Computed values

Calculations on an interstitial Ru atom in diamond cubic silicon (charge 0, spin 1, about Td symmetry, nucleus: Si with 4 Si at 2.35 to 2.39 Å and 1 Ru at 2.74 Å, 2.74 Å from the atom with the most spin, mean of 6 alike) with r2SCAN on HSE06 geometries yield a spin-up minus spin-down electron count in the atom's Voronoi cell of 0.006 electrons.
With r2SCAN on HSE06 geometries, we obtain for a complex of a substitutional O impurity at the N site and a substitutional C impurity at the Si site in β-silicon nitride (P6_3/m, hexagonal) (charge 0, spin 1/2, on the N site with 3 Si at a mean 1.73 Å, about Cs symmetry, nucleus: Si with 4 N at 1.72 to 1.76 Å, 2.72 Å from the atom with the most spin, mean of 2 alike) a spin-up minus spin-down electron count in the atom's Voronoi cell of 0.011 electrons.
With PBEsol on HSE06 geometries, we obtain for a native Hf interstitial in baddeleyite-type hafnium dioxide (charge +3, spin 1/2, about C1 symmetry, nucleus: Hf with 7 O at 2.00 to 2.24 Å, 2.92 Å from the atom with the most spin) a spin-up minus spin-down electron count in the atom's Voronoi cell of 0.041 electrons.
With PBEsol on HSE06 geometries, we obtain for an interstitial Cu atom in zinc-blende SiGe (F-43m, cubic) (an ordered alloy, charge 0, spin 1/2, about Td symmetry, nucleus: Si with 4 Ge at 2.41 to 2.44 Å and 1 Cu at 2.45 Å, 2.45 Å from the atom with the most spin, mean of 4 alike) (remark: probably depends on the cell's size) a spin-up minus spin-down electron count in the atom's Voronoi cell of 0.019 electrons.
With r2SCAN on HSE06 geometries, we obtain for an interstitial Ti atom in 4H-silicon carbide (4H polytype, charge +1, spin 3/2, about C3v symmetry, nucleus: Si with 4 C at 1.86 to 1.97 Å and 1 Ti at 2.47 Å, 2.47 Å from the atom with the most spin, mean of 3 alike) a spin-up minus spin-down electron count in the atom's Voronoi cell of 0.074 electrons.
Calculations on an interstitial C atom in alpha-quartz silicon dioxide (charge -1, spin 1/2, about C1 symmetry, nucleus: Si with 3 O at 1.62 to 1.63 Å and 1 C at 1.81 Å, 1.81 Å from the atom with the most spin, mean of 2 alike) with r2SCAN on HSE06 geometries yield a spin-up minus spin-down electron count in the atom's Voronoi cell of 0.032 electrons.
With PBEsol on HSE06 geometries, we obtain for C on Al's site in wurtzite AlN (P63mc) (charge 0, spin 1/2, about Cs symmetry, nucleus: Al with 4 N at 1.87 to 1.94 Å, 2.76 Å from the atom with the most spin, mean of 2 alike) a spin-up minus spin-down electron count in the atom's Voronoi cell of 0.012 electrons.
With DD-PBE0 on HSE06 geometries, we obtain for a substitutional Al impurity at the La site in hexagonal lanthanum(III) oxide (P-3m1, trigonal) (charge -1, spin 1/2, about Cs symmetry, nucleus: La with 7 O at 2.34 to 2.88 Å, 3.74 Å from the atom with the most spin) (remark: the cell is far too small for this state) a spin-up minus spin-down electron count in the atom's Voronoi cell of 0.105 electrons.
Calculations on a substitutional Fe impurity at the Sn site in rutile stannic oxide (P4_2/mnm, tetragonal) (charge +1, spin 3/2, about D2h symmetry, nucleus: Sn with 6 O at 2.04 to 2.12 Å, 3.17 Å from the atom with the most spin, mean of 2 alike) with HSE06 hybrid DFT (remark: the ground state is unsure) yield a spin-up minus spin-down electron count in the atom's Voronoi cell of 0.008 electrons, a s contribution to the site's PAW-sphere spin magnetisation of 0.006 electrons and a PAW-sphere p spin population of the atom of 0.006 electrons.
With r2SCAN on HSE06 geometries, we obtain for a vacancy of O next to a vacancy of Si in Si2N2O (Cmc21) (charge 0, spin 1, about C1 symmetry, nucleus: Si with 1 O at 1.62 Å and 3 N at 1.70 to 1.74 Å, 3.4 Å from the atom with the most spin) (remark: the ground state is unsure) a spin-up minus spin-down electron count in the atom's Voronoi cell of 0.000 electrons.
With HSE06 hybrid DFT, we obtain for a complex of an interstitial H atom and an interstitial H atom in rutile (titania) (charge 0, spin 1, about C1 symmetry, nucleus: Ti with 6 O at 1.99 to 2.04 Å, 5.46 Å from the atom with the most spin) a spin-up minus spin-down electron count in the atom's Voronoi cell of 0.711 electrons, a s contribution to the site's PAW-sphere spin magnetisation of 0.006 electrons, a PAW-sphere p spin population of the atom of 0.006 electrons and a d-orbital spin population in the atom's PAW sphere of 0.691 electrons.